Calculated properties

## transition state for the gas-phase protolysis reaction MoO(OH)Cl3 + H2O → MoO(OH)2Cl2 + HCl, singlet path
ωB97X-D3(BJ) results
Mo-Cl distance (breaking bond): 3.02 Å
Mo-Cl Mayer bond order (breaking bond): 0.34
H-O distance (breaking bond): 1.32 Å
H-O Mayer bond order (breaking bond): 0.32
Mo-O distance (forming bond): 2.04 Å
Mo-O Mayer bond order (forming bond): 0.68